Simulation summary

## MgV2O5 (space group Cmcm), at 3 GPa
PBEsol+DMFT results
largest long-lived d-shell local moment in the paramagnetic state: 1.012 μB
largest equal-time local magnetic moment of any d shell: 1.591 μB